| crystal | space group | system | functional | result |
|---|---|---|---|---|
| AlN (aluminum nitride) | P6₃mc | ordered alloy with gallium at a site fraction x = 1/2 on the aluminum sublattice, wurtzite-type, uncharged AlGaN₂ cell in space group P3m1 with full (0001) monolayers of Ga | RPBE | average lattice constant a (per host unit cell) 3.193 angstrom; mean c lattice constant per host cell 5.177 angstrom |
| GaAs (gallium arsenide) | F4̄3m | ordered alloy with aluminum at a site fraction x = 1/8 on the gallium sublattice, cell formula Ga₇AlAs₈, SG F4̄3m, charge 0 | DFT-PBEsol | average lattice constant a (per host unit cell) 5.663 angstrom |